Computed values

[rVV10] MnSiO₃ [Pmma] (remark: not the ground state): E_form = -2.21 eV atom⁻¹; vs measured: MnSiO3 (rhodonite, P-1): formation enthalpy -1320.9 kJ/mol, or -2.738 eV/atom (298.15 K)
[MS1] CaOsPtSi2 [I-4m2]: E_form = -0.67 eV atom⁻¹